Simulation summary

Compound & Case & Method & Remark & Result \\
\hline
GeO2 with an amorphous structure & reaction Ge-O + HBr → Ge-Br + H-O of one molecule with one Ge-O bond, in the transition-state structure for one 1.75 Å bond of the attacked GeO4 unit, selected for a low-energy TS, the leaving O bridging 2 Ge at an angle of 127° & r²SCAN+rVV10 & a learned potential made the glass; the highest of 2 saddles & attacked-Ge Bader charge 2.48 e; partial charge (Bader) on the leaving O -1.25 e; Bader effective charge of the Br atom originating from the molecule -0.55 e; QTAIM charge of the transferred H atom 0.54 e \\
GeSe with an amorphous structure & reaction Ge-Ge + HF → Ge-F + H-Ge of one molecule with one Ge-Ge bond, at one 2.55 Å bond picked as typical, with the attacked Ge bonded to 2 Se and 2 Ge, and the leaving Ge to 3 Se and 1 Ge at angles of 105°, 115° and 132° to the bond, before the molecule comes & r²SCAN+rVV10 & a learned potential made the glass & attacked-Ge Bader charge 0.51 e; partial charge (Bader) on the leaving Ge 0.76 e \\